When the reaction TiCpCl3(g) + 7/2 SiH3N(CH3)2(g) → TiSi2(s) + 7/2 CH3NCH2(g) + 3/2 SiCl2(g) + 5/2 C2H4(g) + 9/2 H2(g) is calculated with ωB97M(2) with measured sublimation enthalpies and rev-vdW-DF2's formation energy of the solid (remark: the same calculation in ωB97M-V missed its lab check), the reaction enthalpy at 298 K is 7.30 eV.

When intact adsorbed Zr(NMe2)4 on bare TiN(100) (coverage 0.86 per nm²) is calculated with r2SCAN on r2SCAN+rVV10 geometries, the work function with the adsorbate is 2.43 eV.

We ran r2SCAN+rVV10 on a surface Ir atom (bonded to 9 Ir, and to Cl of the adsorbate; level with the adsorbate-free surface's top heavy atom; one of 4 alike) beside reacted WOCl4 (split into Cl3OW (on Ir) and Cl (on Ir)) on bare (111)-oriented iridium surface (0.98 nm⁻² coverage) (remark: other products may be lower) and found that its shortest bond length Ir-Ir is 2.64 Å, its longest bond length Ir-Ir is 2.78 Å and its bond length Ir-Cl (to the adsorbate) is 2.51 Å.

When polar orthorhombic (Pca21) ZrO2 with Zn on 3.12% of the cation sites and compensating vacancies on 1.56% of the O sites ((111) film at -2% biaxial strain, one quasi-random Zr31ZnO63 cell, single domain, axis 1 the long one and 3 along the polarization as counted from fluorite) is calculated with DFT-PBEsol (remark: not checked against measurements), the elastic constant C44 is 77 GPa, the elastic constant C55 is 82 GPa and the elastic constant C66 is 115 GPa.

We ran ωB97M-V//ωB97X-D3(BJ) on the F-loss channel forming MoF(NH<sub>2</sub>)⁻ in DEA to gaseous MoF<sub>2</sub>(NH<sub>2</sub>) (remark: not checked against measurements; a ground state's spin is unsure) and found that its thermochemical threshold energy at 0 K is 4.70 eV.

When the gas-phase reaction MoO2Br2 + cyclo[OSiH2OSiH2] → MoO2(OSiH2OSiH2Br)Br (second reactant: a molecular model of a siloxane ring of two Si; surface modeled: silica) is calculated with ωB97X-D3(BJ), the reaction entropy at 298 K and 1 bar is -149.7 J/(mol K) and the zero-point contribution to the reaction enthalpy is 3.6 kJ/mol.

When the reaction [C4H9O3P]H* + Ru(EtCp)(dmpd) → [C4H9O3P]Ru(EtCp)* + Hdmpd (Ru(EtCp)(dmpd) = (2,4-dimethylpentadienyl)(ethylcyclopentadienyl)ruthenium) at a full inhibitor layer of butylphosphonic acid (bound by BuPO3H2 + OH* → PC4H10O3* + H2O; 0.7 per nm²) on methylated amorphous SiO<sub>2</sub> as a model for SiOCH, with 2.8 Si–CH<sub>3</sub> nm⁻² and 1.4 OH nm⁻² (supercell area 1.45 nm², p<sub>gas</sub> = 10 Pa) is calculated with transition-state theory on optB88-vdW//r2SCAN+rVV10 (remark: not checked against measurements; one patch of a glass that a learned potential made; the slab may have a lower form; with estimated vibrations), the Arrhenius activation energy of desorption of the gaseous product (250 °C) is 1.00 eV and the log10 of the rate constant of desorption of the gaseous product in s⁻¹ (250 °C) is 10.1.

We ran RPBE ΔSCF on r2SCAN+rVV10 geometries on a C atom (bonded to 3 H and C; one of 8 alike) of gaseous tetraisopropoxohafnium (Hf(OiPr)4) (isolated gas-phase molecule) (remark: its lab check passed, but lacked some of these elements) and found that its core-level C 1s binding energy (from the vacuum level, calibrated to one measured line) is 290.12 eV and its core-level C 1s binding-energy shift (relative to C bonded to 4 H in gaseous CH4) is -0.72 eV.

We ran DFT-r2SCAN on an O atom (bonded to 1 Si at 1.62 Å and 2 Pt at 2.13 to 2.14 Å; 1.5 Å outside the electrode's outer plane) in a stack of amorphous SiO2 between Pt(111) electrodes (remark: one small model of the interface; the stack has a lower, rebuilt form) and found that its Bader charge of O (ground state) is -1.33 e.

We ran r2SCAN-D4//ωB97X-D3(BJ) on the gas-phase dissociative ionization e⁻ + SeHEt → SeEt + H⁺ + 2 e⁻ (remark: not checked against measurements) and found that its thermochemical threshold energy at 0 K is 16.76 eV.

We ran r2SCAN+rVV10//rev-vdW-DF2 on O-assisted conversion of the EtCp ligand on Rh(211) (EtCp* + O* → cyclo[C(CHCH<sub>3</sub>)CHCHCHCH]* + OH*) (remark: the same calculation in rev-vdW-DF2 missed its lab check; the slab's lower magnetic state isn't used) and found that its activation barrier from the separately adsorbed reactants is 1.09 eV.

We ran harmonic transition-state theory on rev-vdW-DF2 on the elementary step CCCC* + * → CCC* + C* on Mo(110) (remark: this method missed its lab check on barriers) and found that its log10 of the forward rate constant in s⁻¹ (200 °C) is -1.2, its log10 of the forward rate constant in s⁻¹ (300 °C) is 1.3, its log10 of the forward rate constant in s⁻¹ (400 °C) is 3.1 and its log10 of the backward rate constant in s⁻¹ (300 °C, per site at unit coverages) is 0.8.

We ran DFT-r2SCAN on a Pd<sub>Si</sub> center in beta-Si<sub>3</sub>N<sub>4</sub> (total magnetic moment 2 μB for q = -2 and 1 μB for q = -3) (remark: such energies were too low in their lab check) and found that its vertical emission energy if radiative (electron capture at charge -2) is 0.72 eV, its vertical photoionization energy (electron release from charge -3) is 3.17 eV, its vertical emission energy if radiative (hole capture at charge -3) is 1.82 eV and its vertical photoionization energy (hole release from charge -2) is 4.27 eV.

We ran ωB97M-V/SMD//B3LYP-D4 with 12 explicit outer waters plus a DLPNO-CCSD(T) correction found without them on the aqueous equilibrium [Cd(H2O)7]²⁺ + C2H8N2 ⇌ [Cd(C2H8N2)(H2O)4]²⁺ + 3 H2O (ligand, in any protonation state: ethylenediamine) (remark: the same calculation in ωB97M-V/SMD missed its lab check; the method's mean absolute error on like measurements is 2.3 log units; a structure keeps a stray imaginary mode) and found that its log10 of the binding constant at 25 °C is 9.9.

We ran transition-state theory on optB88-vdW//r2SCAN+rVV10 on the reaction MoOCl4 → MoOCl3* + Cl* on Cu (111), bare (supercell area 0.88 nm², p<sub>gas</sub> = 10 Pa) (remark: r2SCAN+rVV10 missed its lab check on sticking probabilities; the product can fall back, so it assumes a further step that takes 1 s) and found that its log10 of the net rate per site in s⁻¹, ignoring competing reactions (150 °C) is 0.8, its log10 of the net rate per site in s⁻¹, ignoring competing reactions (250 °C) is 0.7, its log10 of the net rate per site in s⁻¹, ignoring competing reactions (350 °C) is 0.7 and its log10 of the net rate per site in s⁻¹, ignoring competing reactions (450 °C) is 0.6.

When the reaction [Sr(H<sub>2</sub>O)<sub>9</sub>]²⁺ + HPO<sub>4</sub>²⁻ ⇌ [Sr(HPO<sub>4</sub>)(H<sub>2</sub>O)<sub>7</sub>] + 2 H<sub>2</sub>O in aqueous solution (ligand, in any protonation state: phosphate) is calculated with PBE0-D3(BJ)/SMD//B3LYP-D4 with no outer waters (remark: the same calculation in ωB97M-V/SMD missed its lab check; the method's mean absolute error on like measurements is 8.8 log units), the log10 of the binding constant at 25 °C is 9.4.

We ran DFT-r2SCAN on an O atom (bonded to 1 Ga and 3 Zn; 3.89 Å from the defect) at an O vacancy holding two H (charge 0; as two H on metals; the missing O was bonded to 1 In, 1 Ga and 1 Zn; nearest metals Ga at 2.2 Å, Zn at 2.2 Å, In at 2.3 Å, Zn at 3.3 Å and Zn at 3.5 Å) in non-crystalline In–Ga–Zn oxide with [In]:[Ga]:[Zn] = 1:3:6 (remark: not checked against measurements; a learned potential made the glass; with the core hole its sign may differ) and found that its initial-state O 1s binding-energy shift (relative to its element's mean in the defect-free film) is 0.19 eV and its initial-state O 1s binding-energy shift (relative to the same atom without the defect) is -0.01 eV.

When the Si monovacancy on B20 RhSi(110) with Si termination (unreconstructed surface, lowest-energy termination) is calculated with DFT-PBEsol (remark: the same calculation in r2SCAN missed its lab check on pure metals' adatoms), the migration barrier (along [001]) is 1.78 eV and the activation energy of diffusion, formation plus migration (along [001], stoichiometric crystal at 300 °C) is 2.45 eV.

We ran optB88-vdW//rev-vdW-DF2 on H atom transfer from adsorbed CH<sub>3</sub>CH<sub>2</sub>CHC to the Si-terminated Mo<sub>3</sub>Si(110) surface, leaving CH<sub>3</sub>CHCHC* (remark: the same calculation in rev-vdW-DF2 missed its lab check) and found that its activation barrier from the adsorbed reactant is 1.12 eV.

We ran PBEsol ΔSCF on r2SCAN+rVV10 geometries on an F atom (in CHF2; bonded to C; one of 2 alike) of reacted CF2 (turned into CHF2 (with H from the slab, on O)) on Si(100)-(2×1), with one OH and one H on each dimer, and every OH on the same side of the row (coverage 0.85 per nm²) (remark: not checked against measurements; other products may be lower) and found that its core-level F 1s binding-energy shift (relative to F bonded to C in gaseous CF2) is -4.18 eV.

We ran PBEsol ΔSCF on r2SCAN+rVV10 geometries on a surface Ru atom (bonded to 9 Ru, and to 2 C of the adsorbate; 0.1 Å above the adsorbate-free surface's top heavy atom; one of 2 alike) beside intact adsorbed thiophene on bare (0001)-oriented ruthenium surface (0.99 nm⁻² coverage) (remark: its lab check passed, but had no case like this; at best metastable, as a reacted form is lower) and found that its core-level Ru 3d5/2 binding energy (from the Fermi level, calibrated to one measured line) is 279.74 eV and its core-level Ru 3d5/2 binding-energy shift (relative to the substrate's own line) is -0.25 eV.

We ran DFT-HSE06 on W_Ga near the a-HfO<sub>2</sub>/a-InGa<sub>3</sub>Zn<sub>2</sub>O<sub>8</sub> interface (1.5 Å deep in a-InGa<sub>3</sub>Zn<sub>2</sub>O<sub>8</sub>, measured from interface 1) (remark: one site in one model; one charge is only metastable; includes a wider rearrangement of the stack; this method missed its lab check) and found that its transition level above valence band of amorphous InGa3Zn2O8 (+2/+1) is 4.20 eV and its transition level above valence band of amorphous InGa3Zn2O8 (+2/0) is 4.00 eV.

We ran LAK + Boltzmann transport with a constant mean free path on Y<sub>5</sub>Ge<sub>3</sub> (P6<sub>3</sub>/mcm) (relaxed using the r2SCAN functional) (remark: the same calculation in r2SCAN missed its lab check) and found that its apparent carrier density from the size of the mean Hall coefficient at 295 K is 0.434 ×10²² cm⁻³ and its Hall mobility at 295 K per nm of mean free path is 3.32 cm²/(V s).

When the gas-phase reaction Al(NMe2)(OH)2 → Al(NMe2)(OH) + OH is calculated with r2SCAN-D4//PBE0-D3(BJ) (remark: not checked against measurements), the bond dissociation enthalpy at 298 K is 514.6 kJ/mol.

We ran r2SCAN + transition-state theory with a kT/h prefactor on a Si dangling bond (backed by three Si, a model of the Pb1 centre) near the interface of (001) silicon with a Si<sub>4</sub>O<sub>5</sub>N<sub>2</sub> overlayer (1.0 Å into the Si from interface 2, total charge -1, reaction: Si-H → bare Si + H in a nearby bond) (remark: one path at one site in one model; the products have a lower arrangement; a carrier stays in the bands, so the reacting atoms have another charge; the same calculation in HSE06 missed its lab check) and found that its log10 of the zero-point-corrected reverse rate per second (at 125 °C) is 9.3 and its log10 of the zero-point-corrected reverse rate per second (at 400 °C) is 11.0.

When RhAl (Pm-3m) (in shear on (112) along [-1-11], other stresses relaxed) is calculated with DFT-r2SCAN, the strain energy (at 1.4% shear strain) is 0.9 meV/atom, the strain energy (at 3.5% shear strain) is 5.3 meV/atom, the strain energy (at 7% shear strain) is 17.2 meV/atom, the strain energy (at 10.5% shear strain) is 33.4 meV/atom, the strain energy (at 14% shear strain) is 54.8 meV/atom and the strain energy (at 17.5% shear strain) is 80.9 meV/atom.

When CaBe2Ge2-type Pd<sub>2</sub>SrSb<sub>2</sub> (relaxed using the r2SCAN functional) is calculated with HSE06 + Boltzmann transport with a constant mean free path (remark: the same calculation in r2SCAN missed its lab check; so anisotropic that a polycrystal's value can lie far from the mean), the apparent carrier density from the size of the mean Hall coefficient at 295 K is 9.43 ×10²² cm⁻³ and the Hall mobility at 295 K per nm of mean free path is 0.352 cm²/(V s).

When an ordered monolayer of the thiol C10H5F17S (R-SH → RS* + H*, R = 1H,1H,2H,2H-perfluorodecyl, H* on a surface anion) on anatase-type TiO<sub>2</sub> with a clean exposed (101) plane (molecules packed at 2.07 per nm², 2 to a cell) is calculated with optB88-vdW on rev-vdW-DF2 geometries (remark: not checked against measurements; protons moved, so the layer isn't quite the equation's product), the reaction energy per molecule (from the uncoated surface and the gas, negative if favourable) is -1.99 eV.

When an O atom (bonded to 1 In, 1 Ga and 1 Zn; 2.86 Å from the defect) at an O vacancy (charge 0; the missing O was bonded to 2 Ga and 1 Zn; nearest metals Ga at 1.4 Å, Ga at 1.5 Å, Zn at 2.1 Å, Ga at 2.8 Å and Ga at 3.7 Å) in non-crystalline In–Ga–Zn oxide with [In]:[Ga]:[Zn] = 2:1:1 is calculated with HSE06 on r2SCAN geometries (remark: such values missed their lab check; a learned potential made the glass), the quadrupole coupling C_Q of ¹⁷O is 4.43 MHz.

We ran RPBE ΔSCF on r2SCAN+rVV10 geometries on a C atom (in C4F3; bonded to F and C, and to 2 W of the surface) of reacted hexafluorobutadiene (split into 3 × F (on W) and C4F3 (on W)) on bare (110)-oriented tungsten surface (0.88 nm⁻² coverage) (remark: not checked against measurements; other products may be lower) and found that its core-level C 1s binding-energy shift (relative to C bonded to 2 F and C in gaseous C4F6, after adding the adsorbate-free surface's work function) is -5.75 eV.

When an Ni atom dissolved interstitially in amorphous CaMgSi<sub>2</sub>O<sub>6</sub> (q = +1, E<sub>F</sub> = E<sub>g</sub>/2 above the VBM, average of the lowest-energy sites of all cells) is calculated with DFT-r2SCAN (remark: not checked against measurements; a learned potential made the glass), the solution energy (against bulk Ni) is 1.37 eV and the solution energy (against a free Ni atom) is -3.22 eV.

When an In atom (bonded to 6 O at 2.05 to 2.56 Å) in amorphous InGaZnO4 (cooled at 3 K/ps) (defect-free, quenched sample 3) is calculated with DFT-r2SCAN (remark: such values missed their lab check, which had only other elements; a learned potential made the glass), the quadrupole coupling C_Q of ¹¹⁵In is -382 MHz and the field-gradient asymmetry η is 0.73.